Simulation summary

Li2PtH4 (No. 139) was studied in PBEsol, where its computed lowest direct bandgap equals 2.226 eV. ordered Sc0.5In0.25Ga0.25N (No. 10) was studied in GW (G0W0 from PBE), where its computed lowest direct bandgap equals 3.016 eV.